r²SCAN predicts that rhombohedral BaSr₃Pt₈ [#160] has a nearest neighbours (Pt–Pt) of 2.75 Å, a nearest neighbours (Sr–Pt) of 3.22 Å and a nearest neighbours (Ba–Pt) of 3.26 Å.